Simulation summary

Crystal, Case, Method, Remark, Result
non-crystalline SiO2 with free OH at an areal density of 1.4 nm⁻², "etch step (*O)2Si(OH)2 + H2O(g) → (*O)Si(OH)3 + *OH (H2O breaking the Si-O back bond, with a neighbouring group of the surface as the proton's relay; once the site has reacted with 1 H2O), reaction site: Si, initial bonds to O: 1.61, 1.62, 1.63 and 1.63 Å, bond broken: 1.63 Å, cell area: 1.45 nm²", HSE06-D3(BJ)//r2SCAN+rVV10 with a ωB97M-V cluster correction, "r2SCAN+rVV10 missed its lab check on barriers; one patch of a glass that a learned potential made; one site of one small amorphous model; the surface is metastable, as it has a lower form", activation energy from the adsorbed state 2.67 eV; TS energy relative to isolated reactants 2.09 eV; reverse barrier 2.25 eV
"Si3N4 (amorphous, surface NH2: 4.3 nm⁻², surface NH: 4.3 nm⁻²)", "etch step (*N)SiF3 + HF(g) → *NH + SiF4(g) (HF breaking the last Si-N back bond; once the site has reacted with 2 HF), reacting Si initially has nearest neighbors F at 1.57, 1.58 and 1.59 Å and N at 1.68 Å and loses its bond to the one at 1.68 Å, 1.16 nm² cell", RPBE//r2SCAN+rVV10, "r2SCAN+rVV10 missed its lab check on barriers; a higher saddle may lie on the way; its edge-sharing tetrahedra may be unusually reactive; one patch of a glass that a learned potential made; one site of one small amorphous model; the reference surface relaxed to a lower form; the surface is metastable, as it has a lower form", activation energy from the adsorbed state 1.89 eV; TS energy relative to isolated reactants 1.43 eV; reverse activation energy relative to the adsorbed products 2.54 eV